Simulation summary

crystal, symmetry, system, functional, remark, result
ordered Hf0.5Zr0.5Ta2, F-43m, "vanadium replacing hafnium, substitution level 1/4", PBEsol, -, density of states within about 0.4 eV of the Fermi level 1.671 states/eV per atom; spin polarisation near the Fermi level -6.90 %; net spin moment of the cell 2.724 μB; largest spin moment on one atom 1.200 μB
Ca3MgLa2Pt4, C222, -, r2SCAN, -, density 8.181 g/cm³; mean distance to the nearest neighbour 2.876 Å; lattice constant a 6.134 Å; lattice constant b 12.98 Å; lattice constant c 6.132 Å; mean distance from Mg to its 8 nearest neighbours 2.932 Å
YAl3O6, -, "film with its surfaces parallel to the (100) planes, around 10 Å in thickness, indices relative to the ordered structure's axes", HSE06, -, theoretical band gap 4.07 eV
ScNi2Ga, Fm-3m, "neutral scandium vacancy defect (VSc), 32-atom cell, chemical potentials of the pure elements", LDA, doubtful: it includes the strain energy of another functional's geometry, formation energy 3.64 eV
DyCo2Si2, I4/mmm, -, r2SCAN, -, magnetic moment 0.98 μB/atom
Pt2Co3Rh5Ni6, Fmm2, -, r²SCAN+rVV10, doubtful: it includes the strain energy of another functional's geometry, energy of mixing from PtCo4Ni3 and PtRh4Ni3 in the Pmm2 structure -1.415 meV/atom
(001)-oriented Ta10W surface, C2/m, film thickness 6.2 Å, LDA, -, work function 3.61 eV
orthorhombic Ba2SiO4, -, "gallium replacing silicon (GaSi), substitution level 1/4", AM05, doubtful: it includes the strain energy of another functional's geometry, substitution energy 5.94 eV
Ti2Ni3Cu, P-3m1, -, r2SCAN, -, lattice constant a 4.145 Å; lattice constant c 4.995 Å
Co5Ag2Cu, P3m1, "gold replacing silver (AuAg) (next to 6 Ag and 6 Co), 25% Au substitution", r2SCAN, -, density of states within about 0.4 eV of the Fermi level 0.659 states/eV per atom; spin polarisation near the Fermi level -59.15 %; net spin moment of the cell 18.79 μB; largest spin moment on one atom 2.059 μB
Zr2TiRe8Al, P3m1, -, PBEsol, -, formation energy -0.21 eV/atom
Pd2Si, Fm-3m, "arsenic replacing silicon (AsSi), substitution level 1/8", AM05, doubtful: it includes the strain energy of another functional's geometry, substitution energy 1.25 eV
ordered In0.2Al0.8As0.2Sb0.6P0.2, Cm, -, PET-OMat-S (machine-learned potential), -, longitudinal speed of sound in a polycrystal 4.753 km/s; transverse speed of sound in a polycrystal 2.698 km/s; elastic Debye temperature 294.6 K
Na2LiScCl6, R3, "strontium replacing sodium (SrNa) (site 2 of 2), substitution level 1/6", PBEsol, -, net spin moment of the cell 1 μB; largest spin moment on one atom 0.317 μB
(010)-oriented WMoIrAg surface, Pmm2, film thickness 11.2 Å, r2SCAN, -, work function 4.95 eV
(311)-oriented ThS2 surface, Fm-3m, film thickness 11.9 Å, PBEsol, -, ionization potential 5.40 eV
ordered RuGe0.125Si0.875, P4/mmm, "neutral ruthenium vacancy defect (VRu) (next to 8 Si), 32-atom cell, chemical potentials of the pure elements", r2SCAN, -, formation energy 2.59 eV
WRh3, P63/mmc, "copper replacing tungsten (CuW), substitution level 1/6", vdW-DF2, -, density of states within about 0.4 eV of the Fermi level 0.844 states/eV per atom
TaNi2Al3, P4/mmm, -, PBEsol, -, density of states within about 0.4 eV of the Fermi level 0.412 states/eV per atom
(101)-oriented Nb3Pd2 surface, I4/mmm, film thickness 8.3 Å, HISS, -, theoretical band gap 0.00 eV
α-FeSi2, -, -, HSEsol, -, density of states within about 0.4 eV of the Fermi level 0.256 states/eV per atom
ordered Ta2W0.5Mo2.5, P4/mmm, "neutral molybdenum vacancy defect (VMo) (site 1 of 3), 40-atom cell, chemical potentials of the pure elements", r²SCAN+SOC, doubtful: it includes the strain energy of another functional's geometry, formation energy 3.55 eV
MnFe2Al, F-43m, "neutral Fe vacancy (next to 4 Fe and 4 Mn), 32-atom cell, from the pure elements", HSE06, doubtful: it includes the strain energy of another functional's geometry, formation energy -1.58 eV
Mg2Cd3Se2Te3, I-4m2, -, r2SCAN, -, formation energy -0.83 eV/atom
V2AgO6, P-1, -, HSE06, -, largest spin moment on one atom 0.550 μB
Sc4Ru2PdGa, R-3m, "Cu substituting for Ru, 1 in 8", r2SCAN, -, density of states within about 0.4 eV of the Fermi level 0.486 states/eV per atom
ThOPo, P4/nmm, "two-dimensional structure, 1 monolayer", rVV10, -, theoretical band gap 0.74 eV
MoRuGe2, P21, -, r2SCAN, -, theoretical band gap 0.00 eV
Zr2Nb2CN, P4mm, "neutral carbon-on-nitrogen antisite defect (CN), 24-atom cell, chemical potentials of the pure elements", BEEF-vdW, doubtful: it includes the strain energy of another functional's geometry, formation energy 0.74 eV
Sc4SnGeO4, Cmmm, -, MGGAC, -, reflectance at 589 nm 12.01 %; refractive index at 589 nm 1.714; extinction coefficient at 589 nm 0.653; refractive index at 193 nm 1.297; extinction coefficient at 193 nm 1.116
Y2CN2O2, P-3m1, "(11-20) surface, 5.5 Å film", r2SCAN, -, electron affinity 1.36 eV
Pd8In, I4/mmm, "(110) surface, 5.9 Å film", LDA, -, work function 5.27 eV